Calculated properties

grain-boundary diffusion of Pb along the Σ11 (113)[1$\bar{1}$0] symmetric tilt boundary of fcc Rh; r2SCAN meta-GGA (remark: this method missed its lab check); [1$\bar{1}$0] diffusion activation energy, migration plus any defect formation: 2.39 eV; [33$\bar{2}$] diffusion activation energy, migration plus any defect formation: 3.07 eV; activation energy in the easiest direction minus the bulk value: -0.85 eV; Q$_{gb}$ − Q$_v$ + E$_{seg}$ (minimum over directions, E$_{seg}$ < 0 for segregation): -1.34 eV